Simulation summary

MgRh4Ge6(0 0 1) surface (space group I-42m), film thickness 9.0 Å; DFT-HSE06 (remark: doubtful: it includes the strain energy of another functional's geometry); surface formation energy 1.5 J/m^2
Sc3ZrO6 (space group P21/m), neutral O vacancy (site 4 of 6), 40-atom cell, from the pure elements; DFT (LDA) (remark: doubtful: it includes the strain energy of another functional's geometry); E_f 6.5 eV
SnHfGe2O7 (space group C2), neutral Ge vacancy, 33-atom cell; DFT-PBEsol; calculated largest energy gap near the Fermi level 1.681 eV; calculated highest occupied to lowest unoccupied eigenvalue gap 1.681 eV
BaNbRhAs2 (space group I-4m2); DFT-PBEsol; c33 89.06 GPa; c44 24.14 GPa; ν (Hill average) 0.367; polycrystalline longitudinal sound velocity 3.825 km/s; transverse sound velocity v_t of the polycrystalline aggregate 1.751 km/s; θ_D^el 209.9 K